Calculated properties

AlIrTaLi (F-43m); PBEsol (remark: without LO-TO splitting); highest zone-center phonon: 457 cm⁻¹
Sn₄AsI₅ (C2/m); rev-vdW-DF2; electron effective mass: 0.15 electron masses